clean AlN(10-10) surface, neutral P atom on N's site, 1.23 nm² slab cell
functional: RPBE//r2SCAN+rVV10
remark: r2SCAN+rVV10 missed its lab check
energy change on moving the atom from the sixth layer to the top layer: -3.03 eV
segregation energy from the 6th to the 2nd atomic layer, negative if favorable: -0.86 eV
segregation energy from the 6th to the 3rd atomic layer, negative if favorable: -0.52 eV
energy of the atom in the fourth layer relative to the sixth layer: -0.07 eV

clean GaSb(110) surface, neutral Cd atom on Ga's site, 1.58 nm² slab cell
functional: rev-vdW-DF2//r2SCAN+rVV10
remark: r2SCAN+rVV10 missed its lab check
energy change on moving the atom from the sixth layer to the top layer: -0.23 eV
segregation energy from the 6th to the 2nd atomic layer, negative if favorable: -0.20 eV
segregation energy from the 6th to the 3rd atomic layer, negative if favorable: 0.00 eV
energy of the atom in the fourth layer relative to the sixth layer: -0.01 eV

clean GaAs(110) surface, neutral Si atom on As's site, 1.35 nm² slab cell
functional: r2SCAN+rVV10
remark: this method missed its lab check
energy change on moving the atom from the sixth layer to the top layer: 0.06 eV
segregation energy from the 6th to the 2nd atomic layer, negative if favorable: -0.04 eV
segregation energy from the 6th to the 3rd atomic layer, negative if favorable: 0.00 eV
energy of the atom in the fourth layer relative to the sixth layer: -0.03 eV

clean (110) surface of GaAs strained in-plane by −3.0%, neutral P atom on As's site, 1.27 nm² slab cell
functional: rev-vdW-DF2//r2SCAN+rVV10
remark: r2SCAN+rVV10 missed its lab check
energy change on moving the atom from the sixth layer to the top layer: 0.29 eV
segregation energy from the 6th to the 2nd atomic layer, negative if favorable: 0.02 eV
segregation energy from the 6th to the 3rd atomic layer, negative if favorable: 0.05 eV
energy of the atom in the fourth layer relative to the sixth layer: 0.00 eV

clean InP(110) surface, neutral O atom on P's site, 1.47 nm² slab cell
functional: HSE06-D3(BJ)//r2SCAN+rVV10
remark: r2SCAN+rVV10 missed its lab check
energy change on moving the atom from the sixth layer to the top layer: -0.90 eV
segregation energy from the 6th to the 2nd atomic layer, negative if favorable: -0.22 eV
segregation energy from the 6th to the 3rd atomic layer, negative if favorable: 0.05 eV
energy of the atom in the fourth layer relative to the sixth layer: -0.04 eV

clean InP(110), neutral Ge atom on In's site, 1.47 nm² cell
functional: r2SCAN+rVV10
remark: this method missed its lab check; may include the trapping of the dopant's carrier
energy change on moving the atom from the sixth layer to the top layer: -0.72 eV
segregation energy from the 6th to the 2nd atomic layer, negative if favorable: -0.28 eV
segregation energy from the 6th to the 3rd atomic layer, negative if favorable: -0.13 eV
energy of the atom in the fourth layer relative to the sixth layer: -0.01 eV

clean InN(10-10) surface, neutral Sn atom on In's site, 1.61 nm² slab cell
functional: r2SCAN+rVV10
remark: this method missed its lab check
energy change on moving the atom from the sixth layer to the top layer: -0.01 eV
segregation energy from the 6th to the 2nd atomic layer, negative if favorable: -0.45 eV
segregation energy from the 6th to the 3rd atomic layer, negative if favorable: 0.11 eV
energy of the atom in the fourth layer relative to the sixth layer: -0.11 eV